With r2SCAN, we obtain for tetragonal Ag<sub>3</sub>Ba<sub>2</sub>O<sub>6</sub>Sr (P4/mmm) a colour CIELAB (L*) of 42, a colour CIELAB (a*) of 11, a colour CIELAB (b*) of 0.00 and a colour CIELAB (C*) of 11.
Calculations on trigonal GaMn<sub>2</sub>O<sub>9</sub>Sr<sub>3</sub> (P-3m1) with r2SCAN+U yield an interband ε2 (0.5 eV) of 5.5, an interband ε2 (0.75 eV) of 1.4, an interband ε2 (1 eV) of 0.56, an interband ε2 (1.25 eV) of 0.23, an interband ε2 (1.5 eV) of 0.44 and an interband ε2 (2 eV) of 1.7.
With r2SCAN, we obtain for tetragonal NiPdZn<sub>6</sub> (P4/mmm) a unscreened plasma energy of free electrons of 8.28 eV, a least unscreened plasma energy over polarisations of 8.19 eV, a lowest plasmon of 13.59 eV, a plasmonic quality −ε1/ε2 at 633 nm of 0.22, a sunlight absorbed by an opaque piece of 27 % and a daylight through a 10 nm film of 29 %.
Calculations on monoclinic Br<sub>4</sub>GeSr<sub>4</sub> (C2/m) with r2SCAN+rVV10 yield an electrons per atom (filled shells, Ge 4s) of 1.7, a band centre from the valence band top (filled shells, Ge 4s) of -7.25 eV, an electrons per atom (filled shells, Ge 4p) of 4.6, a band centre from the valence band top (filled shells, Ge 4p) of -0.88 eV, an electrons per atom (filled shells, Br 4p) of 5.7 and a band centre from the valence band top (filled shells, Br 4p) of -5.44 eV.
Calculations on hexagonal BrCdHS (P6<sub>3</sub>mc) with r2SCAN+rVV10 yield a hole mass (in the ab plane) of 1.1 m_e and a hole mass (along c) of 2.3 m_e.
Calculations on tetragonal CoFe<sub>4</sub>Pt<sub>3</sub> (I4/mmm) with r2SCAN (remark: metallic, and in good metals electrons carry most of the heat) yield a bulk over shear modulus of 3.17, a longitudinal sound speed of 4.64 km/s, a transverse sound speed of 2.19 km/s, a mean sound speed of 2.46 km/s, a Debye temperature of 309 K and a minimum lattice thermal conductivity of 0.89 W/(m K).
With r2SCAN+rVV10, we obtain for tetragonal Br<sub>2</sub>Ca<sub>2</sub>Cu<sub>2</sub>O<sub>4</sub>Yb (I4/mmm) a nearest neighbours (Cu–O) of 1.93 Å, a nearest neighbours (Yb–O) of 2.45 Å, a nearest neighbours (Ca–O) of 2.49 Å and a nearest neighbours (Cu–Br) of 3.01 Å.
With r2SCAN+U, we obtain for rhombohedral Co<sub>2</sub>O<sub>24</sub>P<sub>6</sub>Ti<sub>3</sub>W (R3) a bulk modulus of 136 GPa.